Relaxed structures from a DFT study of interstitial H in amorphous In-Sn-Zn oxide (In:Sn:Zn = 4:1:1)

They can include metastable forms and reference structures, such as a clean host or a free molecule. Learned potentials proposed many of the starting structures, and made any amorphous part.

A periodic cell (HIn40O90Sn10Zn10, charge +1), relaxed in HSE06:
151
Lattice="12.4089 0 0 0 12.4089 0 0 0 12.4089" pbc="T T T"
O 5.412 10.659 0.073
In 11.45 1.314 0.197
In 9.708 4.413 0.433
O 8.239 5.96 0.362
O 1.607 2.22 0.465
In 5.075 0.296 0.715
In 5.402 8.319 0.808
In 0.869 10.78 0.765
O 7.317 0.371 0.89
O 11.424 3.263 1.05
In 3.192 3.567 1.105
Sn 2.194 7.9 1.243
O 1.565 4.888 1.294
Zn 8.616 7.74 1.309
O 2.782 11.625 1.343
O 9.646 10.546 1.387
O 6.406 3.417 1.625
O 10.569 7.42 1.575
O 12.376 0.061 1.685
In 8.15 2.045 1.849
O 5.626 6.473 1.77
O 4.035 1.775 1.879
O 10.073 1.216 2.037
O 3.801 8.925 1.965
O 0.739 9.106 2.049
In 7.54 10.977 1.951
O 7.195 8.91 2.074
In 1.911 0.921 2.151
In 7.238 5.249 2.246
O 9.161 4.065 2.529
O 5.513 11.745 2.599
Zn 10.61 11.864 2.657
O 2.317 6.788 3.032
In 11.204 8.813 2.993
In 11.378 2.543 3.112
O 3.575 4.237 3.124
In 3.637 10.742 3.068
O 8.37 6.635 3.255
In 5.26 2.856 3.389
In 1.436 4.683 3.358
In 4.386 6.205 3.366
O 1.16 2.454 3.479
O 7.2 1.787 3.743
O 8.136 11.501 3.889
O 6.025 4.797 4.017
In 10.056 5.65 3.965
O 11.427 10.706 3.982
O 2.136 12.194 4.005
O 11.722 4.341 4.136
O 11.726 7.114 4.188
In 7.362 8.192 4.185
O 9.555 8.714 4.308
O 2.463 9.344 4.385
In 6.219 12.256 4.519
O 5.243 7.666 4.603
Zn 2.401 1.565 4.813
O 10.48 1.585 4.779
O 4.423 1.646 4.872
In 1.362 7.49 4.86
O 4.729 10.771 4.917
In 0.882 10.756 5.024
In 8.598 2.515 5.164
O 1.586 5.36 5.362
In 9.171 10.401 5.42
O 8.997 4.541 5.49
Sn 4.093 9.014 5.6
O 7.266 9.501 5.75
In 6.72 4.969 5.918
Zn 10.883 8.004 5.914
O 0.268 8.898 6.082
O 6.703 2.81 6.183
In 12.247 4.556 6.26
O 0.31 12.382 6.34
O 7.84 6.676 6.367
O 2.864 7.596 6.465
O 6.669 0.031 6.604
Sn 10.97 0.956 6.639
H 7.627 12.234 6.619
O 10.94 6.131 6.738
O 9.408 11.956 6.745
O 2.439 2.016 6.765
In 4.608 2.525 6.751
O 2.38 10.658 6.781
O 4.673 4.706 6.869
O 9.701 8.959 7.134
O 9.383 2.224 7.18
Zn 2.873 5.736 7.191
O 12.037 2.681 7.29
O 4.993 9.208 7.335
Sn 2.114 0.054 7.445
In 7.516 8.398 7.536
Sn 9.211 5.595 7.578
Zn 1.474 9.088 7.624
In 5.504 11.128 7.924
O 4.053 0.312 8.01
O 7.581 4.519 8.006
O 1.086 4.922 8
In 7.498 2.379 8.109
In 1.392 2.914 8.524
O 10.887 0.447 8.65
O 5.513 2.718 8.702
O 7.402 10.178 8.667
In 5.649 5.122 8.822
O 6.236 7.23 8.848
O 10.403 4.502 8.919
Zn 10.342 8.572 8.905
In 8.889 11.697 8.898
O 1.134 0.661 9.041
O 8.991 7.045 9.031
In 4.306 8.093 9.022
O 3.777 5.971 9.177
O 2.182 8.084 9.181
O 0.646 10.227 9.214
In 10.438 2.45 9.306
O 6.189 12.312 9.549
O 8.559 1.401 9.621
In 12.087 5.52 9.64
O 10.36 10.376 9.717
Sn 4.726 1.231 9.849
O 3.018 2.46 9.754
O 4.549 9.99 9.824
O 11.778 7.596 9.946
Sn 12.004 11.771 9.887
O 6.72 5.041 10.57
Sn 0.995 8.788 10.585
O 11.96 2.337 10.73
O 1.239 4.657 10.694
In 7.732 6.849 10.738
In 6.47 10.258 10.688
In 1.889 1.309 11.073
In 3.006 5.645 11.085
O 8.212 11.281 11.103
O 3.691 0.216 11.269
Zn 7.758 0.897 11.39
O 10.613 12.277 11.41
O 5.846 1.728 11.494
O 6.541 8.319 11.509
Zn 3.666 10.654 11.471
O 0.77 12.051 11.476
O 11.055 5.515 11.672
O 9.383 8.362 11.695
Sn 9.873 10.399 11.793
O 4.238 4.201 11.918
O 11.798 9.567 11.927
In 6.306 3.683 11.972
O 2.184 9.569 11.98
O 0.83 7.325 12.133
Sn 11.2 7.477 12.11
O 8.458 2.846 12.241
O 3.544 7.176 12.34
Zn 0.387 4.133 12.369

A periodic cell (HIn40O90Sn10Zn10, charge +1), relaxed in r2SCAN:
151
Lattice="12.4089 0 0 0 12.4089 0 0 0 12.4089" pbc="T T T"
O 5.383 10.651 0.119
In 11.372 1.235 0.211
In 9.716 4.369 0.431
O 8.232 5.894 0.411
O 1.631 2.257 0.46
In 4.936 0.376 0.703
O 7.15 0.5 0.724
In 5.394 8.213 0.719
In 0.818 10.816 0.825
O 11.425 3.248 1.037
In 3.234 3.611 1.065
O 1.577 4.919 1.152
Sn 2.235 7.964 1.22
Zn 8.67 7.683 1.357
O 2.797 11.658 1.353
O 10.294 10.363 1.457
In 7.197 10.931 1.494
O 10.658 7.195 1.644
O 6.411 3.392 1.672
O 5.614 6.395 1.721
O 12.394 0.125 1.787
In 8.117 1.977 1.827
O 4.011 1.832 1.915
O 10.04 1.178 1.993
O 3.873 8.917 1.99
O 7.162 8.859 1.954
O 0.766 9.124 2.088
In 1.932 0.971 2.184
In 7.249 5.229 2.301
O 5.537 11.839 2.631
O 9.143 4 2.651
Zn 10.593 11.879 2.739
In 11.171 8.903 2.879
O 2.306 6.822 2.989
In 11.406 2.568 3.055
O 3.589 4.285 3.096
In 3.706 10.782 3.081
In 1.463 4.726 3.263
O 8.37 6.67 3.259
In 4.389 6.252 3.352
H 8.592 10.476 3.444
O 8.249 11.417 3.385
O 1.171 2.492 3.508
In 5.29 2.85 3.451
O 7.288 1.686 3.773
In 10.148 5.762 3.808
O 9.308 9.061 3.843
O 11.803 4.46 3.952
O 6.02 4.855 4.035
O 2.181 12.207 4.027
In 7.334 8.277 4.146
O 11.408 10.726 4.163
O 11.597 7.305 4.351
O 2.534 9.377 4.397
In 6.47 12.155 4.609
O 10.534 1.677 4.723
O 5.292 7.677 4.656
In 1.412 7.543 4.839
Zn 2.331 1.595 4.87
O 4.317 1.719 4.869
O 4.867 10.763 4.921
In 8.681 2.749 5.069
In 0.943 10.791 5.053
O 1.554 5.45 5.284
In 9.562 10.239 5.507
O 9.569 4.636 5.615
Sn 4.137 9.066 5.668
O 7.462 9.666 5.728
O 6.691 2.986 5.963
In 6.532 5.151 5.994
In 12.203 4.594 6.149
O 7.917 6.713 6.249
Zn 11.179 7.869 6.212
O 0.396 8.937 6.158
O 0.394 0.025 6.356
O 2.926 7.634 6.506
Sn 11.05 1.058 6.588
O 9.677 11.928 6.595
O 6.691 0.209 6.72
In 4.574 2.577 6.707
O 2.446 2.021 6.833
O 2.482 10.672 6.804
O 4.596 4.746 6.888
O 9.366 2.21 7.105
O 9.828 8.886 7.113
O 12.069 2.755 7.237
O 11.173 6.175 7.212
Zn 2.871 5.791 7.26
O 5.158 9.241 7.359
Sn 2.134 0.06 7.518
In 7.487 8.407 7.486
Sn 9.222 5.542 7.551
Zn 1.606 9.109 7.67
In 7.402 2.085 7.795
O 7.544 4.487 7.88
O 1.153 4.957 7.886
In 5.613 11.22 7.902
O 4.052 0.271 8.125
O 10.878 0.496 8.625
O 5.533 2.674 8.617
In 1.399 2.995 8.55
In 8.952 11.717 8.58
O 6.237 7.13 8.675
O 7.492 10.194 8.716
In 5.66 5.028 8.877
O 10.277 4.443 8.991
O 8.968 7.076 8.981
Zn 10.324 8.549 8.976
O 1.1 0.682 9.095
In 4.404 8.066 9.091
O 3.798 5.958 9.228
O 2.238 8.101 9.217
O 0.628 10.268 9.215
In 10.279 2.428 9.399
In 12.029 5.553 9.401
O 8.46 1.272 9.529
O 10.239 10.371 9.723
O 3.014 2.49 9.791
O 4.551 9.996 9.834
O 6.203 12.281 9.754
Sn 4.691 1.257 9.857
O 11.787 7.585 9.948
Sn 11.934 11.793 9.899
O 1.159 4.597 10.53
O 6.857 5.012 10.539
Sn 0.998 8.804 10.583
In 6.486 10.249 10.69
O 11.856 2.285 10.786
In 7.825 6.831 10.757
In 1.84 1.308 11.082
In 2.871 5.681 11.09
O 3.646 0.197 11.279
Zn 7.579 1.009 11.269
O 6.404 8.208 11.316
O 10.45 12.231 11.391
O 5.71 1.888 11.475
Zn 3.663 10.637 11.464
O 11.074 5.418 11.621
O 0.628 12.098 11.555
O 9.443 8.206 11.768
O 4.251 4.329 11.887
O 11.865 9.472 11.87
Sn 9.956 10.285 11.868
O 8.069 10.764 11.918
In 6.307 3.792 12.025
O 2.162 9.611 12.022
O 0.914 7.267 12.104
Sn 11.277 7.336 12.135
O 8.445 2.836 12.206
Zn 0.36 4.071 12.26
O 3.564 7.237 12.282

A periodic cell (HIn40O90Sn10Zn10, charge +1), relaxed in HSE06:
151
Lattice="12.4089 0 0 0 12.4089 0 0 0 12.4089" pbc="T T T"
O 5.388 10.713 0.111
In 11.365 1.254 0.215
In 9.707 4.398 0.437
O 8.226 5.933 0.4
O 1.626 2.269 0.452
In 4.922 0.412 0.687
O 7.131 0.536 0.732
In 5.375 8.197 0.736
In 0.824 10.811 0.798
O 11.41 3.247 1.048
In 3.19 3.641 1.086
O 1.532 4.914 1.248
Sn 2.22 7.963 1.225
Zn 8.663 7.71 1.347
O 2.77 11.672 1.345
O 10.312 10.374 1.45
In 7.156 10.965 1.487
O 10.636 7.255 1.614
O 12.394 0.127 1.748
O 6.426 3.424 1.653
In 8.126 2.003 1.803
O 5.607 6.413 1.761
O 3.993 1.864 1.892
O 3.848 8.949 1.945
O 7.144 8.891 1.944
O 10.041 1.195 2.013
O 0.756 9.131 2.068
In 1.913 0.979 2.164
In 7.255 5.259 2.292
O 9.16 4.074 2.579
O 5.485 11.887 2.613
Zn 10.638 11.879 2.721
In 11.159 8.903 2.881
O 2.321 6.839 3.002
In 11.399 2.585 3.069
O 3.584 4.298 3.115
In 3.687 10.789 3.054
In 1.453 4.72 3.314
O 8.349 6.697 3.289
In 5.283 2.873 3.399
In 4.395 6.241 3.388
O 8.148 11.433 3.383
O 1.165 2.492 3.505
H 8.547 10.525 3.462
O 7.284 1.716 3.744
O 9.29 9.119 3.827
In 10.086 5.724 3.878
O 6.035 4.838 4.034
O 2.172 12.207 4.005
O 11.764 4.435 4.053
In 7.304 8.337 4.092
O 11.423 10.714 4.161
O 11.561 7.283 4.323
O 2.527 9.387 4.387
O 5.28 7.721 4.613
In 6.394 12.214 4.579
O 10.545 1.649 4.731
Zn 2.369 1.573 4.848
O 4.358 1.742 4.843
In 1.415 7.552 4.825
O 4.871 10.746 4.87
In 0.943 10.786 5.043
In 8.673 2.633 5.098
O 1.573 5.461 5.298
In 9.547 10.207 5.529
O 9.261 4.605 5.555
Sn 4.132 9.076 5.645
O 7.473 9.601 5.747
In 6.7 5.058 5.946
O 6.713 2.921 6.001
O 0.393 8.901 6.138
In 12.281 4.577 6.187
Zn 11.171 7.832 6.197
O 0.406 0.011 6.354
O 7.928 6.681 6.372
O 2.937 7.635 6.479
Sn 11.067 1.028 6.591
O 9.707 11.889 6.61
O 6.666 0.189 6.694
In 4.614 2.62 6.67
O 2.504 1.973 6.815
O 2.463 10.66 6.777
O 4.682 4.765 6.868
O 9.377 2.154 7.119
O 11.119 6.088 7.105
O 9.844 8.861 7.131
O 12.109 2.721 7.19
Zn 2.914 5.799 7.262
O 5.126 9.264 7.346
Sn 2.142 0.028 7.518
In 7.496 8.404 7.5
Sn 9.22 5.511 7.598
Zn 1.593 9.101 7.659
In 7.402 2.039 7.825
O 7.574 4.427 7.939
O 1.175 4.92 7.931
In 5.635 11.217 7.915
O 4.024 0.185 8.181
In 1.427 2.93 8.482
O 10.906 0.479 8.629
O 5.518 2.629 8.588
In 8.989 11.691 8.587
O 6.267 7.195 8.749
O 7.503 10.2 8.722
In 5.709 5.08 8.825
O 10.341 4.396 8.976
O 9.009 7.014 9.039
Zn 10.323 8.528 9.007
O 1.11 0.674 9.074
In 4.4 8.098 9.06
O 3.835 5.98 9.195
O 2.25 8.114 9.216
O 0.624 10.252 9.216
In 10.285 2.389 9.415
O 8.482 1.236 9.53
In 12.05 5.501 9.49
O 10.249 10.373 9.732
Sn 4.674 1.245 9.84
O 2.996 2.484 9.772
O 6.202 12.287 9.754
O 11.818 7.555 9.937
O 4.585 9.982 9.858
Sn 11.95 11.776 9.907
O 1.191 4.648 10.613
O 6.781 5.055 10.56
Sn 1.005 8.793 10.583
In 6.5 10.254 10.71
O 11.853 2.278 10.79
In 7.8 6.844 10.768
In 1.83 1.326 11.076
In 2.936 5.68 11.053
O 3.637 0.226 11.28
Zn 7.548 0.983 11.257
O 5.704 1.895 11.441
O 6.447 8.245 11.394
O 10.491 12.226 11.398
Zn 3.667 10.657 11.464
O 0.663 12.091 11.528
O 11.065 5.445 11.641
O 9.457 8.245 11.737
O 11.867 9.49 11.838
O 4.234 4.322 11.924
Sn 9.958 10.301 11.876
O 8.081 10.815 11.92
In 6.289 3.781 12.01
O 2.167 9.607 12.001
O 0.891 7.297 12.129
Sn 11.269 7.369 12.131
O 8.447 2.866 12.199
Zn 0.363 4.1 12.316
O 3.543 7.211 12.304

A periodic cell (HIn40O90Sn10Zn10, charge +1), relaxed in r2SCAN:
151
Lattice="12.4089 0 0 0 12.4089 0 0 0 12.4089" pbc="T T T"
O 5.386 10.616 0.133
In 11.389 1.302 0.168
O 1.66 2.275 0.437
In 9.734 4.387 0.412
O 8.24 5.917 0.356
In 5.008 0.299 0.74
In 5.426 8.321 0.806
In 0.891 10.824 0.779
O 7.218 0.469 0.867
O 11.469 3.275 1.047
In 3.296 3.61 1.072
O 1.641 4.934 1.188
Sn 2.23 7.928 1.209
Zn 8.623 7.702 1.306
O 2.824 11.656 1.347
O 9.962 10.333 1.491
O 6.419 3.422 1.631
O 10.599 7.246 1.587
O 0.006 0.122 1.701
O 5.62 6.46 1.741
In 7.454 10.96 1.719
In 8.157 2.041 1.833
O 4.045 1.812 1.901
O 10.076 1.206 1.981
O 3.829 8.933 1.987
O 0.762 9.134 2.047
O 7.239 8.9 2.075
In 1.958 0.976 2.151
In 7.246 5.257 2.247
O 9.186 4.05 2.549
Zn 10.662 11.886 2.578
O 5.534 11.791 2.658
In 11.183 8.864 2.855
O 2.351 6.808 2.998
In 11.421 2.567 3.07
O 3.618 4.279 3.111
In 3.715 10.779 3.104
O 8.39 6.67 3.22
In 1.488 4.719 3.297
In 5.296 2.863 3.428
In 4.428 6.266 3.386
O 1.196 2.483 3.488
O 8.151 11.502 3.671
O 7.262 1.8 3.751
In 10.148 5.728 3.803
O 11.799 4.414 4.044
O 6.048 4.846 4.018
O 11.414 10.769 3.998
O 2.177 12.2 4
O 11.809 7.168 4.125
In 7.466 8.216 4.291
O 9.65 8.685 4.328
O 2.542 9.388 4.38
In 6.372 12.284 4.619
O 10.521 1.685 4.735
O 5.315 7.727 4.664
Zn 2.371 1.57 4.848
In 1.434 7.527 4.819
O 4.386 1.649 4.859
In 0.918 10.786 5.011
O 4.859 10.802 5.027
In 8.651 2.676 5.115
In 9.393 10.607 5.066
O 1.644 5.411 5.333
O 9.208 4.664 5.497
Sn 4.113 9.071 5.667
Zn 11.013 7.99 5.828
O 7.621 9.562 5.904
O 6.669 2.883 6.041
In 6.609 5.043 5.965
O 0.345 8.94 6.039
In 12.252 4.646 6.19
O 0.412 0.026 6.315
O 7.789 6.775 6.271
O 2.91 7.632 6.501
O 9.717 11.95 6.543
Sn 11.078 1.068 6.59
In 4.582 2.531 6.725
O 6.751 0.161 6.764
O 2.458 2.016 6.802
H 9.171 9.105 6.835
O 2.457 10.633 6.814
O 4.613 4.708 6.877
O 11.016 6.25 6.864
O 10.095 9.142 7.143
O 9.38 2.236 7.155
O 12.092 2.763 7.204
Zn 2.858 5.747 7.191
O 5.125 9.177 7.388
Sn 2.142 0.042 7.494
Sn 9.199 5.582 7.489
In 7.184 8.316 7.595
Zn 1.468 9.101 7.622
In 7.401 2.005 7.854
O 7.535 4.527 7.88
In 5.61 11.187 7.888
O 1.086 4.979 7.951
O 4.066 0.268 8.087
In 1.395 2.973 8.537
In 8.96 11.64 8.483
O 10.878 0.493 8.603
O 5.546 2.653 8.658
O 7.482 10.129 8.73
O 10.325 4.498 8.896
In 5.615 4.975 8.875
O 6.131 7.107 8.918
O 8.887 7.136 8.897
Zn 10.28 8.541 9.005
O 1.107 0.693 9.061
In 4.242 8.033 9.102
O 3.728 5.902 9.188
O 2.123 8.073 9.164
O 0.587 10.263 9.2
In 10.231 2.445 9.353
O 8.469 1.192 9.546
In 12.052 5.505 9.546
O 10.228 10.389 9.725
O 6.181 12.215 9.718
O 3.039 2.472 9.759
O 4.535 9.935 9.848
Sn 4.717 1.213 9.871
O 11.75 7.578 9.941
Sn 11.924 11.81 9.889
O 6.872 4.938 10.503
O 1.208 4.559 10.599
Sn 0.959 8.812 10.575
O 11.818 2.323 10.724
In 7.754 6.801 10.723
In 6.476 10.209 10.709
In 1.881 1.306 11.064
In 2.93 5.636 11.108
O 3.658 0.18 11.28
Zn 7.662 0.728 11.322
O 10.492 12.24 11.42
O 5.798 1.744 11.499
O 6.533 8.25 11.481
Zn 3.682 10.624 11.475
O 0.67 12.104 11.506
O 11.079 5.444 11.607
O 9.417 8.251 11.69
Sn 9.899 10.312 11.837
O 8.055 10.979 11.813
O 4.311 4.258 11.858
O 11.826 9.518 11.902
In 6.383 3.665 11.963
O 2.166 9.592 11.98
O 0.874 7.284 12.098
Sn 11.236 7.38 12.108
O 8.511 2.814 12.195
Zn 0.431 4.074 12.328
O 3.571 7.229 12.268

A periodic cell (HIn40O90Sn10Zn10, charge +1), relaxed in HSE06:
151
Lattice="12.4089 0 0 0 12.4089 0 0 0 12.4089" pbc="T T T"
O 5.402 10.647 0.138
In 11.369 1.323 0.153
O 1.654 2.288 0.428
In 9.723 4.407 0.429
O 8.234 5.938 0.368
In 4.974 0.341 0.723
In 0.904 10.822 0.741
O 7.184 0.493 0.837
In 5.412 8.288 0.815
O 11.448 3.27 1.048
In 3.251 3.64 1.109
Sn 2.227 7.927 1.229
O 1.598 4.926 1.298
Zn 8.637 7.722 1.307
O 2.807 11.676 1.335
O 10.046 10.318 1.487
O 0.011 0.128 1.643
O 6.431 3.444 1.636
O 10.601 7.282 1.574
In 7.342 10.98 1.694
In 8.15 2.038 1.812
O 5.629 6.466 1.783
O 4.023 1.842 1.893
O 10.073 1.216 1.982
O 3.823 8.957 1.956
O 0.772 9.15 2.027
In 1.934 0.984 2.133
O 7.235 8.916 2.071
In 7.26 5.27 2.266
O 9.197 4.083 2.544
Zn 10.706 11.884 2.534
O 5.487 11.842 2.635
In 11.198 8.87 2.851
O 2.377 6.823 3.024
In 11.408 2.584 3.072
O 3.616 4.286 3.147
In 3.692 10.784 3.075
O 8.392 6.68 3.252
In 5.302 2.873 3.401
In 1.484 4.71 3.365
In 4.439 6.255 3.417
O 1.185 2.477 3.488
O 7.267 1.803 3.735
O 8.064 11.47 3.656
In 10.128 5.716 3.861
O 6.056 4.837 4.029
O 11.421 10.784 3.995
O 2.164 12.197 3.975
O 11.773 4.398 4.095
O 11.801 7.169 4.115
In 7.46 8.26 4.249
O 9.658 8.719 4.315
O 2.53 9.392 4.373
O 5.324 7.746 4.648
In 6.32 12.293 4.606
O 10.521 1.666 4.73
Zn 2.395 1.547 4.829
O 4.414 1.669 4.845
In 1.426 7.534 4.819
In 9.367 10.634 5.014
In 0.918 10.786 5.002
O 4.848 10.775 4.952
In 8.658 2.631 5.114
O 1.618 5.42 5.369
O 9.091 4.638 5.484
Sn 4.112 9.073 5.639
Zn 11.001 8.01 5.818
In 6.72 5.008 5.939
O 7.641 9.542 5.891
O 0.347 8.937 6.029
O 6.702 2.858 6.056
In 12.245 4.638 6.228
O 0.422 0.017 6.31
O 7.816 6.764 6.34
O 2.925 7.632 6.477
O 9.723 11.916 6.533
Sn 11.084 1.034 6.573
In 4.614 2.58 6.686
O 6.689 0.141 6.753
O 2.511 1.965 6.791
O 10.959 6.211 6.781
H 9.18 9.118 6.828
O 2.452 10.634 6.793
O 4.661 4.722 6.863
O 9.385 2.186 7.15
O 12.105 2.727 7.163
Zn 2.871 5.752 7.196
O 10.083 9.097 7.181
O 5.118 9.206 7.359
Sn 2.146 0.016 7.499
Sn 9.195 5.59 7.535
In 7.177 8.338 7.575
Zn 1.458 9.115 7.62
In 7.395 1.941 7.845
O 7.556 4.508 7.908
In 5.61 11.185 7.948
O 1.083 4.925 7.991
O 4.029 0.187 8.173
In 1.408 2.909 8.464
In 9.004 11.601 8.479
O 10.897 0.457 8.588
O 5.537 2.616 8.619
O 7.485 10.139 8.736
In 5.651 5.011 8.831
O 10.371 4.473 8.871
O 6.138 7.147 8.906
O 1.108 0.691 9.039
O 8.907 7.087 8.966
Zn 10.277 8.514 9.049
In 4.252 8.056 9.06
O 3.757 5.92 9.172
O 2.149 8.099 9.161
O 0.582 10.248 9.203
In 10.24 2.416 9.312
O 8.486 1.162 9.522
In 12.067 5.455 9.619
O 3.014 2.474 9.743
O 10.234 10.383 9.741
O 6.183 12.23 9.763
Sn 4.698 1.224 9.862
O 11.784 7.546 9.95
O 4.588 9.924 9.854
Sn 11.933 11.792 9.892
O 6.793 4.982 10.529
Sn 0.972 8.8 10.575
O 11.793 2.313 10.704
O 1.23 4.62 10.691
In 6.503 10.199 10.738
In 7.747 6.801 10.751
In 1.87 1.325 11.059
In 2.984 5.64 11.085
O 3.654 0.207 11.285
Zn 7.594 0.723 11.278
O 10.528 12.222 11.426
O 5.771 1.787 11.473
O 6.543 8.25 11.515
Zn 3.7 10.642 11.461
O 0.705 12.096 11.467
O 11.061 5.462 11.634
O 9.444 8.269 11.681
O 4.288 4.264 11.915
O 11.845 9.525 11.87
Sn 9.918 10.314 11.857
O 8.071 10.958 11.854
In 6.359 3.684 11.977
O 2.185 9.593 11.952
O 0.871 7.31 12.129
Sn 11.247 7.397 12.112
O 8.489 2.858 12.211
O 3.559 7.202 12.308
Zn 0.435 4.107 12.391

A periodic cell (HIn40O90Sn10Zn10, charge -1), relaxed in r2SCAN:
151
Lattice="12.4089 0 0 0 12.4089 0 0 0 12.4089" pbc="T T T"
O 5.228 10.425 0.024
In 11.361 1.263 0.158
O 8.246 5.856 0.371
O 1.77 2.272 0.453
In 9.796 4.386 0.452
In 4.881 0.136 0.714
In 5.415 8.262 0.674
In 0.874 10.831 0.702
O 7.095 0.36 0.945
O 11.535 3.257 0.972
In 3.481 3.586 1.078
Sn 2.149 7.818 1.149
O 1.808 4.918 1.169
Zn 8.669 7.66 1.281
O 9.867 10.401 1.44
O 2.775 11.604 1.377
O 6.361 3.424 1.65
O 10.704 7.25 1.625
O 0.004 0.094 1.688
O 5.764 6.47 1.759
O 0.707 9.076 1.827
In 7.657 10.925 1.768
O 10.064 1.207 1.937
O 4.08 1.74 1.947
In 8.107 1.973 1.855
O 7.252 8.886 1.993
O 3.835 8.659 2.068
In 1.956 0.981 2.205
In 7.273 5.151 2.341
O 9.336 4.045 2.584
Zn 10.642 11.903 2.589
O 5.316 11.51 2.656
In 11.345 8.83 2.934
O 2.185 6.816 3.019
In 11.28 2.71 3.053
O 3.841 4.461 3.082
O 8.517 6.593 3.061
In 3.363 10.522 3.102
In 4.291 6.59 3.163
In 1.602 4.705 3.321
H 5.336 12.192 3.343
O 1.146 2.522 3.458
In 5.361 2.892 3.518
In 10.31 5.838 3.72
O 8.306 11.59 3.695
O 7.32 1.829 3.776
O 11.924 4.534 3.887
O 11.385 10.738 3.956
O 2.163 12.259 4.049
In 7.558 8.048 4.109
O 9.655 8.592 4.244
O 1.969 9.451 4.187
O 11.84 7.247 4.325
O 6.758 4.443 4.364
O 10.332 2 4.744
O 5.588 7.246 4.652
O 4.117 2.018 4.841
Zn 2.213 1.67 4.907
In 1.482 7.606 5.017
In 9.45 10.437 5.049
In 0.807 10.884 5.121
In 8.415 3.169 5.248
Sn 5.114 9.804 5.225
In 7.201 0.224 5.258
O 1.594 5.405 5.371
O 7.244 9.604 5.45
O 9.81 4.767 5.616
O 5.39 11.755 5.762
In 6.21 5.714 6
Zn 10.935 8.076 6.026
O 8.086 6.885 6.105
O 6.662 2.158 6.189
In 12.094 4.741 6.173
O 0.21 9.043 6.233
O 9.7 12.066 6.214
O 0.319 0.208 6.278
Sn 10.953 1.235 6.512
O 2.862 7.574 6.673
In 4.583 2.457 6.773
O 4.523 4.609 6.831
O 2.373 10.782 6.792
O 2.394 2.078 6.888
Zn 2.767 5.647 7.106
O 9.623 9.308 7.105
O 9.341 2.363 7.219
O 12.015 2.846 7.246
O 11.067 6.466 7.207
O 5.24 9.344 7.15
O 7.475 4.517 7.436
In 7.416 8.427 7.409
O 7.407 12.332 7.444
Sn 2.092 0.143 7.509
Sn 9.184 5.622 7.459
Zn 1.556 9.157 7.606
O 1.011 5.001 7.949
O 5.947 6.909 7.911
In 5.594 11.264 7.98
In 7.468 1.971 8.115
In 9.069 11.259 8.138
O 4.056 0.385 8.158
O 10.682 0.432 8.52
In 4.146 8.003 8.45
In 1.32 3.032 8.588
O 5.538 2.702 8.746
In 5.619 4.943 8.786
Zn 10.27 8.498 8.834
O 7.445 9.97 8.799
O 10.231 4.565 8.944
O 8.779 7.135 8.899
O 1.014 0.75 9.059
O 3.789 5.921 9.175
O 2.105 8.104 9.174
O 0.584 10.366 9.211
In 10.231 2.498 9.347
In 11.998 5.592 9.48
O 4.548 9.82 9.6
O 10.233 10.323 9.696
O 2.978 2.505 9.832
Sn 11.832 11.876 9.835
O 8.398 1.692 9.921
O 11.685 7.644 9.937
O 6.116 12.216 9.903
Sn 4.671 1.276 9.957
O 6.948 4.944 10.362
Sn 0.913 8.856 10.515
O 1.165 4.607 10.586
O 11.837 2.245 10.685
In 6.434 10.062 10.654
In 7.94 6.719 10.814
In 2.972 5.634 11.039
In 1.818 1.293 11.07
Zn 3.648 10.515 11.166
O 3.578 0.098 11.253
Zn 7.542 0.59 11.3
O 6.459 8.054 11.29
O 10.404 12.244 11.379
O 0.562 12.135 11.492
O 5.689 1.761 11.627
O 10.981 5.515 11.56
O 4.409 4.31 11.832
O 9.383 8.233 11.771
Sn 9.85 10.317 11.778
O 7.972 10.912 11.797
In 6.473 3.675 11.909
O 11.775 9.524 11.88
O 2.157 9.591 11.916
O 0.867 7.252 12.009
Sn 11.252 7.411 12.11
O 3.573 7.154 12.32
O 8.466 2.885 12.37
Zn 0.582 4.021 12.354
